With DFT-r2SCAN, we obtain for a (001)-oriented surface of Ti-Mo-Co compound Ti4MoCo (space group Cmmm) a surface energy of 2.04 J/m². With DFT-r2SCAN, we obtain for Y7In3N2 (space group Cmmm) a density of 5.93 g/cm³, an energy above competing phases of 39 meV/atom, a cohesive energy of 4.85 eV/atom and a states at Fermi level of 0.39 per eV per atom. With DFT-r2SCAN, we obtain for interstitial H in DyPdAl (space group Pnma) (remark: 4f moments left out) a binding energy of one added H atom of 0.17 eV, a volume that one added H atom takes up of 2.8 Å³ and a change of the cell's net moment with one H atom added of 0.00 μB. With HSE06 with spin-orbit coupling where it matters, at 300 K, we obtain for Cd2GaPN4 (space group I-4) a density-of-states mass of the electrons in HSE06 of 0.28 mₑ. Calculations on a Sb dopant on a S site in C5H7ON3S·3H2O (space group P-1) with r2SCAN+rVV10, against HSE06's band edges yield a defect's donor level, below the conduction-band bottom of 3.00 eV, a defect's acceptor level, above the valence-band top of 2.84 eV, a defect's deepest level, from the nearer band edge of 1.36 eV, a peak of the defect's emission of 2.38 eV and a defect's classical barrier to capture of 3.10 eV. With r2SCAN+rVV10, we obtain for BeCdSn2As4 (space group I-4) a bulk modulus of 64 GPa. With DFT-r2SCAN, we obtain for the Sc-Os-Ag compound Sc8OsAg2 (space group C2/m) an energy of the cheapest swap of two unlike atoms of 0.99 eV. With DFT-r2SCAN, we obtain for the Zr-Ni-Al compound ZrNiAl (space group P-62m) a shear modulus of 77 GPa and a Young's modulus of 198 GPa. With HSEsol, we obtain for Al7Ga8Ag16YSe32 (space group I-4) a magnetic moment of 0.00 μB per atom. With r2SCAN+U, we obtain for the lanthanum manganese iron oxide LaMn3Fe4O12 (space group Im-3) a shear modulus of 101 GPa and a Young's modulus of 260 GPa. With r2SCAN+D4, we obtain for Si2S (space group Cmcm) a density of 2.29 g/cm³ and an energy above competing phases of 102 meV/atom. With optB86b-vdW, we obtain for the manganese nitride Mn3N (space group P6322) a density of 7.48 g/cm³, an energy above competing phases of 57 meV/atom and a states at Fermi level of 1.03 per eV per atom. Calculations on Sr14Nb6O29 (space group P1) (no spin) with DFT-HSE06 yield a computed band gap of 5.21 eV. Calculations on Zn2Si2As3P (space group C2) with DFT-HSE06 yield a magnetic moment of 0.00 μB per atom. With DFT-r2SCAN, we obtain for an O interstitial in calcium gadolinium oxide CaGdO2 (space group R-3m) a binding energy of one added O atom of 4.00 eV, a volume that one added O atom takes up of 17.2 Å³ and a change of the cell's net moment with one O atom added of 0.17 μB. With DFT-r2SCAN, we obtain for D019 Fe3Ge (space group P63/mmc) a shear modulus of 56 GPa and a Young's modulus of 147 GPa. Calculations on the Ne interstitial in Ba-Mg-Al compound BaMg8Al4 (space group I4/mmm) with DFT-r2SCAN yield a binding energy of one added Ne atom of -1.98 eV, a volume that one added Ne atom takes up of 17.6 Å³ and a change of the cell's net moment with one Ne atom added of 0.00 μB. Calculations on the indium selenide In2Se5 (space group C2/m) with r2SCAN+rVV10 yield a formation energy of -0.42 eV per atom. Calculations on Ta5Mo2 (space group I4/mmm) with DFT-r2SCAN yield a bulk modulus of 218 GPa. With DFT-r2SCAN, we obtain for Cd3ReO6 (space group P21/c) a computed band gap of 0.29 eV. With DFT-r2SCAN, we obtain for the lanthanum aluminum germanide LaAl3Ge3 (space group P63/mmc) a root-mean-square Fermi velocity of 3.93 10⁵ m/s, a plasma frequency along a of 1.25 eV, a plasma frequency along b of 1.25 eV and a plasma frequency along c of 1.44 eV. With DFT-r2SCAN, we obtain for the copper indium aluminum sulfide CuInAl4S8 (space group F-43m) a density of 3.49 g/cm³, an energy above competing phases of -2 meV/atom and a cohesive energy of 4.26 eV/atom. Calculations on the (111) surface of Zr4Zn2N (space group Fd-3m) with the study of adsorption in HSE06+D4 (starting from r2SCAN's structures) yield an adsorption energy of H by HSE06+D4 of -1.55 eV. Calculations on CrB-type yttrium monosilicide with a learned potential, Reuss's bound at 300 K, on a structure that the potential relaxed and DFT didn't yield a Reuss bulk modulus at 300 K by a learned potential of 94.5 GPa.